DFT results

compound, symmetry, system, theory, remark, result
hydroxylated monoclinic HfO2(-111) (2.3 terminal OH and 2.3 bridging OH per nm²) with adsorbed CH3, -, "undissociated, 0.76 molecules/nm²", RPBE-D3//r²SCAN+rVV10, not checked against measurements, adsorption energy E_ads (negative = exothermic) -0.45 eV
gaseous WHCl2, -, name: dichlorohydridotungsten, ωB97X-D3(BJ), -, tungsten–hydrogen distance 1.718 Å; W–Cl distance (center to ligand) 2.253 Å; angle Cl-W-Cl 128 deg; Cl-W-H bond angle 116 deg
the reaction Ir(EtCp)(cod)* → Ir(cyclo[C(CHCH3)CHCHCHCH])(cod)* + H* on Ir(111) precovered with 3.7 NH per nm², -, "1.61 nm² cell, cod: 1,5-cyclooctadiene", harmonic transition-state theory on optB88-vdW//rev-vdW-DF2, "the same calculation in rev-vdW-DF2 missed its lab check on clean surfaces' barriers; the search may have missed a lower arrangement of the layer; any barrier to entering the layer is left out; may be too fast, as any rise to the separated fragments isn't counted", "log10 γ (reaction probability per gas-phase collision with the surface, no blocking by the layer, 300 °C) -2.9"
low-density amorphous structure of InGaZnO4 at 4.75 grams per cubic centimetre, -, "O atom (bonded to 2 In and 1 Zn; 3.93 Å from the defect) at an O vacancy holding one H (charge -1; as H on metal; the missing O was bonded to 2 In, 1 Ga and 1 Zn; nearest metals Ga at 1.7 Å, Zn at 2.6 Å, In at 2.6 Å, In at 3.0 Å and Zn at 3.4 Å)", r2SCAN meta-GGA, "such values missed their lab check; a learned potential made the glass; it may ionize in a larger cell; metals trap two of the electrons, and in HSE06 such forms are almost never as stable as charge +1; includes a lasting rearrangement of the glass", ¹⁷O quadrupole coupling constant (C_Q) 4.58 MHz; electric-field-gradient (EFG) asymmetry η 0.87
ZB GaAs, -, "Li_i center, charge +1, atom: Li with 4 As at 2.50 Å and 6 Ga at 2.89 Å, part of the defect", PBEsol ΔSCF on r²SCAN geometries, "such values missed their lab check, which had only other elements; one k-point can split like atoms by about 0.3 eV; less sure, as charge may have moved towards the hole", Li 1s core-level binding energy shift relative to substitutional Li on the Ga site in charge state -2 2.76 eV
α-cristobalite SiO2(101) at a single-silanol coverage of 4.9 groups/nm², -, "etch step (*O)3Si(CH3) + HCl(g) → (*O)2SiCl(CH3) + *OH (HCl breaking the Si-O back bond), supercell cross-section 1.63 nm²", rev-vdW-DF2//r²SCAN+rVV10, r2SCAN+rVV10 missed its lab check on barriers, reaction barrier measured from the adsorbed initial state 1.70 eV; transition-state energy relative to the separated reactants 1.25 eV; activation energy of the reverse reaction 1.11 eV
organosilicate glass (SiCOH) with one methyl group to three Si (modelled as Si30C10O55H30), -, "reaction Si-O + NH3 → Si-NH2 + H-O of one molecule with one Si-O bond, at one 1.62 Å bond picked as typical, with the attacked Si bonded to 4 O, and the leaving O to 2 Si at an angle of 137° to the bond, at the transition state", r²SCAN+rVV10, the glass is a bond-switching model, imag. freq. (rest of host fixed) 337 1/cm; interatomic distance from the attacked Si center to the leaving-group O 2.06 Å; Si–N distance (attacked atom to the molecule's N) 1.84 Å; distance between the attacking molecule's nitrogen and the transferring hydrogen 1.42 Å; internuclear distance r from the migrating H to the leaving-group O 1.09 Å
CHCHO on the (0001) surface of ruthenium, -, -, rev-vdW-DF2, -, total net Bader charge summed over the adsorbate atoms -0.64 e; work function shift on adsorption at 1 adsorbate per 1.02 nm² -0.36 eV; ω_max of the adsorbate (harmonic) 2940 1/cm
Nd-doped tetragonal (P42/nmc) HfO2 with Nd on 18.8% of cation sites and compensating vacancies on 4.69% of O sites, -, "zero pressure, one Hf26Nd6O61 SQS", r²SCAN+rVV10, "the tetragonal cell is distorted, and is tetragonal only on average; nearer to cubic than to tetragonal", mean Z* of Nd 4.12 e; mean Z* of Hf 5.21 e; mean Z* of O -2.63 e
NiSi2, Fm-3m, "free-standing 1.55 nm thick (111) film, 15 atomic layers, both faces Si-terminated and cut 0.78 Å above the next Ni layer", PBEsol on rescaled r²SCAN geometries, not checked against measurements, "excess energy with respect to bulk at 0 K 0.129 eV/atom; energy relative to bulk, normalised to the nominal surface area (T = 0 K) 1.23 J/m2"
wurtzite GaN, #186, "Be_Ga–H_i center, charge 0, C3v symmetry, local vibrational mode: the highest of 5, mainly a stretch of N-H", PBEsol at r²SCAN's lattice, -, harmonic wavenumber ν̃ 3408 1/cm
gas-phase dissociation GaCl2(OSiMe3) → GaCl(OSiMe3) + Cl, -, -, ωB97M-V//ωB97X-D3(BJ), not checked against measurements, bond dissociation energy at 0 K 4.23 eV
La-doped tetragonal (P42/nmc) HfO2 with La on 6.25% of cation sites and compensating vacancies on 1.56% of O sites, -, "polar-phase (001) in-plane lattice, ε∥ = -2%, this phase in its lowest-energy epitaxial orientation, single quasirandom Hf30La2O63 supercell", r2SCAN meta-GGA, "not checked against measurements; the tetragonal cell is distorted, and is tetragonal only on average", average high-frequency dielectric constant ε∞ 4.68
Al2O3 on the cation-terminated (001) face of In0.5Ga0.5As, -, O atom (bonded to 3 Al at 1.74 to 1.87 Å; 5.4 Å into the amorphous Al2O3 from the interface) in a stack, r²SCAN ΔSCF on HSE06 geometries, atoms' shifts narrowly missed their lab check; one small model of the interface; the alloy is an ordered stand-in, O 1s XPS peak shift towards higher binding energy from the average position inside the amorphous Al2O3 -0.50 eV
alpha-Al2O3, -, "Fe_Al center, charge 0, spin 5/2, about C3 symmetry, nucleus: Al with 6 O at 1.85 to 1.97 Å, 3.56 Å from the atom with the most spin, mean of 3 alike", r²SCAN on HSE06 geometries, the isotropic part lacks core polarization, ²⁷Al Fermi contact coupling A_iso 0.93 MHz; ²⁷Al anisotropic hyperfine constant b (A∥ = a + 2b) 0.49 MHz
Si(111):F with one F per top Si, -, "etch step (*Si)3Si• + HBr(g) → (*Si)3SiBr + H(g) (the dangling bond taking Br from HBr), 1.15 nm^2 surface supercell", HSE06-D3(BJ)//r²SCAN+rVV10 with a ωB97M-V cluster correction, r2SCAN+rVV10 missed its lab check on barriers; semilocal DFT tends to lower or remove radicals' barriers, "reaction barrier with respect to the adsorbed reactant 0.81 eV; transition-state energy relative to the separated reactants 0.51 eV; activation energy of the reverse reaction, measured from the adsorbed products 0.25 eV; max_(i<j) (Ej − Ei) along the reaction path, including desorption 0.81 eV"